Simulation summary

## Sn3MnKO8 in Cm, #8
r2SCAN+U results
site moments (Mn): 3.34 μB

## Fe2Pd8Zn in C2/m
r²SCAN results
site moments (Fe): 3.50 μB

## CrRhO4 in I41md
r2SCAN+U results
site moments (Cr): 1.97 μB
site moments (Rh): -0.50 μB

## Cs2RbEuCl6 in R-3m
r2SCAN+rVV10 results
site moments (Eu): 6.10 μB
site moments (Cl): -0.03 μB

## SnCrPtO6 in P42nm, #102
r²SCAN results
site moments (Pt): -0.05 μB
site moments (Cr): 1.85 μB

## C11H9CuN2O6P in P-1
r2SCAN+rVV10 results
site moments (Cu): 0.68 μB

## UAcK2S4 in P2/m, #10
r2SCAN+rVV10 results
site moments (U): 2.62 μB

## AuLa4Ge in Pnma, #62
r²SCAN results
site moments (Ge): -0.05 μB